DFT results

Formula, Space group, Case, Functional, WF [eV]
CoNiBe2(114) slab, "I4/mmm, #139", non-spin-polarized, r2SCAN meta-GGA, 5.0
Na2Pt3Sb, R-3m, (10-17) surface, r2SCAN meta-GGA, 3.9
Ni5PdS4(100) slab, "C2, #5", non-spin-polarized, r2SCAN meta-GGA, 4.7
NiAs-type IrSb(11-20) slab, -, -, DFT (PBEsol), 4.9